DFT results

| Crystal | Symmetry | Case | Functional | Bond length d of the most stretched Fe–Fe pair at a shear strain of 0% [angstrom] | Bond length d of the most stretched Fe–Fe pair at a shear strain of 1.4% [angstrom] | Bond length d of the most stretched Fe–Fe pair at a shear strain of 3.5% [angstrom] | Bond length d of the most stretched Fe–Fe pair at a shear strain of 7% [angstrom] | Bond length d of the most stretched Fe–Fe pair at a shear strain of 10.5% [angstrom] | Bond length d of the most stretched Fe–Fe pair at a shear strain of 14% [angstrom] |
|---|---|---|---|---|---|---|---|---|---|
| elemental iron | Im-3m, No. 229 | under (001)[100] shear, all other stress components relaxed | DFT-PBEsol | 2.415 | 2.426 | 2.444 | 2.476 | 2.511 | 2.547 |